With r2SCAN meta-GGA, we obtain for La/Ta co-substituted Pca2₁ ZrO$_{2}$ (La on 6.25% of cation sites, Ta on 6.25% of cation sites) ((001) film, +2% biaxial strain, Zr$_{28}$La$_{2}$Ta$_{2}$O$_{64}$ SQS cell, single domain, axis 1 = long axis, axis 3 ∥ P (fluorite reference)) (remark: not checked against measurements) a stiffness coefficient C11 of 98 GPa, a stiffness coefficient C22 of 307 GPa, a stiffness coefficient C33 of 315 GPa, a stiffness coefficient C23 of 89 GPa, a stiffness coefficient C13 of 18 GPa and a stiffness coefficient C12 of 6 GPa.
Calculations on Y,Ge-codoped polar orthorhombic (Pca2_1) ZrO$_{2}$ with Y on 12.5% and Ge on 6.25% of the cation sites and compensating vacancies on 3.12% of the O sites (cell and ions relaxed to zero stress, single Zr$_{26}$Y$_{4}$Ge$_{2}$O$_{62}$ SQS cell, single-domain state, 1 along the long axis, 3 along P measured from the fluorite phase) with r2SCAN meta-GGA (remark: not checked against measurements; the polar phase is strongly distorted) yield a stiffness coefficient C11 of 296 GPa, a stiffness coefficient C22 of 359 GPa, a stiffness coefficient C33 of 351 GPa, a stiffness coefficient C23 of 117 GPa, a stiffness coefficient C13 of 95 GPa and a stiffness coefficient C12 of 116 GPa.
With r2SCAN+rVV10, we obtain for the polar Pca2₁ phase of HfO$_{2}$ with 3.12 cat.% Ca and compensating vacancies on 1.56% of O sites ((001) film, +1% biaxial strain, Hf$_{31}$CaO$_{63}$ SQS cell, single domain, axis 1 = long axis, axis 3 ∥ P (fluorite reference)) (remark: not checked against measurements) a stiffness coefficient C11 of 346 GPa, a stiffness coefficient C22 of 389 GPa, a stiffness coefficient C33 of 379 GPa, a stiffness coefficient C23 of 121 GPa, a stiffness coefficient C13 of 102 GPa and a stiffness coefficient C12 of 124 GPa.
Calculations on wurtzite GaN doped with 8.33% Lu on the cation sites ((0001) thin film under +3% biaxial strain, one quasirandom Ga$_{44}$Lu$_{4}$N$_{48}$ supercell, monodomain state) with r2SCAN+rVV10 (remark: not checked against measurements) yield a stiffness coefficient C11 of 285 GPa, a stiffness coefficient C12 of 98 GPa, a stiffness coefficient C13 of 95 GPa, a stiffness coefficient C33 of 289 GPa and a stiffness coefficient C44 of 95 GPa.
Calculations on wurtzite AlN doped with 4.17% Fe on the cation sites (zero stress, one Al$_{46}$Fe$_{2}$N$_{48}$ special quasirandom structure (SQS), single-domain) with DFT-LDA (remark: not checked against measurements) yield a stiffness coefficient C11 of 388 GPa, a stiffness coefficient C12 of 144 GPa, a stiffness coefficient C13 of 116 GPa, a stiffness coefficient C33 of 364 GPa and a stiffness coefficient C44 of 112 GPa.
Calculations on Mg/Hf co-substituted wurtzite AlN with cation-site fractions of 12.5% Mg and 12.5% Hf (zero stress, one Al$_{36}$Mg$_{6}$Hf$_{6}$N$_{48}$ special quasirandom structure (SQS), single-domain) with r2SCAN+rVV10 (remark: not checked against measurements) yield a stiffness coefficient C11 of 335 GPa, a stiffness coefficient C12 of 144 GPa, a stiffness coefficient C13 of 122 GPa, a stiffness coefficient C33 of 246 GPa and a stiffness coefficient C44 of 107 GPa.
With DFT-LDA, we obtain for the polar Pca2₁ phase of ZrO$_{2}$ with 6.25 cat.% Y and compensating vacancies on 1.56% of O sites ((001) film, +1% biaxial strain, Zr$_{30}$Y$_{2}$O$_{63}$ SQS cell, single domain, axis 1 = long axis, axis 3 ∥ P (fluorite reference)) (remark: not checked against measurements) a stiffness coefficient C11 of 347 GPa, a stiffness coefficient C22 of 372 GPa, a stiffness coefficient C33 of 352 GPa, a stiffness coefficient C23 of 124 GPa, a stiffness coefficient C13 of 116 GPa and a stiffness coefficient C12 of 137 GPa.
Calculations on polar orthorhombic (Pca21) Hf0.5Zr0.5O2 with Mg on 3.12% of the cation sites and compensating vacancies on 1.56% of the O sites ((001) film at +3% biaxial strain, one quasi-random Zr16Hf15MgO63 cell, single domain, axis 1 the long one and 3 along the polarization as counted from fluorite) with DFT (PBEsol) (remark: not checked against measurements) yield a stiffness coefficient C11 of 155 GPa, a stiffness coefficient C22 of 322 GPa, a stiffness coefficient C33 of 320 GPa, a stiffness coefficient C23 of 94 GPa, a stiffness coefficient C13 of 45 GPa and a stiffness coefficient C12 of 27 GPa.